First-principles data

## Ca2MgPd4Sb3 (P-4m2), neutral Ca-on-Sb antisite (5-fold site), 30-atom cell
GAM results
density of states within about 0.4 eV of the Fermi level: 0.436 states/eV per atom

## PtCu4 intermetallic (No. 87), (001) slab, film thickness 3.7 Å
DFT-PBEsol results
surface energy: 1.90 J/m²

## vanadium tungsten silicide (VW2Si6) (No. 139), (110) slab, film thickness 6.7 Å
DFT (r2SCAN) results
density of states within about 0.2 eV of the Fermi level: 0.724 states/eV per atom

## Hf2ZrFe4Ge4 (C2/m), neutral Zr-on-Hf antisite, 33-atom cell
DFT (r2SCAN) results
remark: doubtful: the cells may differ in a second way, such as a distortion that only some of them made, so their differences needn't come from the stated change
largest shift of a host atom: 0.198 Å

## Ca2RuIrSn4 intermetallic (No. 38), hafnium dopant on a calcium site (next to 3 Ir and 10 Sn), site fraction 1/8
r²SCAN+SOC results
substitution energy: 1.17 eV

## CsAsF4 (C2), (100) surface, 7.6 Å film
PET-MAD-S 1.6 (machine-learned potential) results
surface energy: 0.10 J/m²

## titanium vanadium telluride (Ti3VTe6) (No. 148), neutral tellurium-on-titanium antisite (7-fold site), relative to the pure elements, supercell of 30 atoms
DFT (r2SCAN) results
formation energy: 3.92 eV

## Ti2Ag3 (P4/nmm)
DFT-PBEsol results
bulk modulus: 134 GPa

## gallium aluminum nitride (Ga5AlN6) (No. 21), neutral gallium vacancy (site 1 of 3), relative to the pure elements, supercell of 24 atoms
DFT (r2SCAN) results
remark: doubtful: the cell, or its vacuum, may be too small for this result
formation energy: 7.10 eV

## tristrontium silicate (Sr3SiO5) (No. 130)
DFT (r2SCAN) results
formation energy: -3.22 eV per atom

## AgCu6In intermetallic (No. 187)
DFT (r2SCAN) results
density of states within about 0.4 eV of the Fermi level: 0.252 states/eV per atom

## tantalum niobium vanadium carbide (Ta4NbV3C4) (No. 156), neutral carbon vacancy (next to 3 Nb and 3 Ta), supercell size: 48 atoms
DFT-PBEsol results
calculated gap between filled and empty levels: 0.000 eV

## TiSi3C4 (No. 156)
DFT (LDA) results
calculated widest gap near the Fermi level: 0.788 eV
calculated gap between filled and empty levels: 0.788 eV

## (100) Cd2HgSSe2 surface (No. 119), film thickness 4.3 Å
PET-MAD-S 1.6 (machine-learned potential) results
surface energy: 0.28 J/m²

## Hf5Ta2C7 (P-1), neutral Ta-on-Hf antisite (site 2 of 3), 28-atom cell
hybrid DFT (HSE06) results
density of states within about 0.4 eV of the Fermi level: 0.177 states/eV per atom

## iridium platinum germanide (Ir3PtGe4) (No. 6), copper dopant on an iridium site (site 1 of 3), site fraction 1/12
DFT (r2SCAN) results
lattice constant a: 5.547 Å
lattice constant b: 3.609 Å
lattice constant c: 6.275 Å
mean distance from the doped site to its 10 nearest neighbours: 2.685 Å
change in volume per atom: -0.401 %

## 2H-barium nickelate (No. 194), cadmium dopant on a nickel site, site fraction 1/6
LDA+U results
net spin moment of the cell: 1.998 μB
largest spin moment on one atom: 0.224 μB

## lithium thorium thallium sulfide (Li2ThTl2S4) (No. 12), neutral lithium-on-thorium antisite, supercell size: 36 atoms
DD-RSH-CAM results
calculated gap between filled and empty levels: 0.000 eV

## hafnium titanium nickel germanide (HfTiNi2Ge4) (No. 99), vanadium dopant on a hafnium site, site fraction 1/4
DFT-PBEsol results
substitution energy: 1.41 eV

## Mn3Co7Pt2 (Pm), Fe substituting for Co (site 2 of 4), 1 in 14
DFT (r2SCAN) results
density of states within about 0.4 eV of the Fermi level: 0.873 states/eV per atom
spin polarisation near the Fermi level: -40.16 %
net spin moment of the cell: 46.59 μB
largest spin moment on one atom: 3.405 μB

## BaAuAl2Ge (I4mm), As substituting for Ge, 1 in 5
DFT-PBEsol results
substitution energy: -0.35 eV

## Ba3Ca intermetallic, (110) film, approx. thickness 14 Å, La instead of the outermost Ba
DFT (r2SCAN) results
work function: 2.82 eV

## Y2Cu2Ga intermetallic (No. 15)
DFT (r2SCAN) results
lattice constant a: 9.427 Å
lattice constant b: 5.476 Å
lattice constant c: 7.783 Å
density: 6.369 g/cm³
mean distance to the nearest neighbour: 2.671 Å
β of the conventional cell: 103.5 °

## tantalum iridium oxide (TaIrO4) (No. 12), (100) slab, film thickness 17.8 Å
DFT (LDA) results
electron affinity: 5.95 eV

## titanium iron cobalt antimonide (Ti2FeCoSb2) (No. 115), neutral iron vacancy, supercell size: 24 atoms
DFT-PBEsol results
density of states within about 0.4 eV of the Fermi level: 0.856 states/eV per atom
spin polarisation near the Fermi level: -15.59 %
net spin moment of the cell: 1.573 μB
largest spin moment on one atom: 0.823 μB

## Ba2CoB2O6 (No. 12)
r²SCAN+rVV10 results
remark: not the ground state
largest spin moment on one atom: 2.663 μB

## EuGa4 intermetallic (No. 139), (100) slab, film thickness 6.5 Å
DFT (r2SCAN) results
remark: doubtful
density of states within about 0.2 eV of the Fermi level: 0.691 states/eV per atom
spin polarisation near the Fermi level: 21.24 %

## Cs2PtIClBr2 (No. 6)
r²SCAN+D3(BJ) results
formation energy: -1.48 eV per atom

## magnesium gold bismuth telluride (MgAuBiTe3) (No. 11)
hybrid DFT (HSE06) results
calculated band gap: 0.00 eV

## Pd7Cu4In intermetallic (No. 2)
DFT-PBEsol results
density of states within about 0.4 eV of the Fermi level: 0.634 states/eV per atom
shear modulus (Hill average): 52.85 GPa
Young's modulus (Hill average): 144.3 GPa
Poisson's ratio (Hill average): 0.365
longitudinal speed of sound in a polycrystal: 4.755 km/s
transverse speed of sound in a polycrystal: 2.190 km/s

## RbAgH2Br4 (No. 23)
DFT-PBEsol results
calculated smallest direct gap: 3.060 eV

## hafnium niobium vanadium nitride (Hf2NbVN4) (No. 8), (010) slab, film thickness 4.7 Å
optPBE-vdW results
density of states within about 0.2 eV of the Fermi level: 0.579 states/eV per atom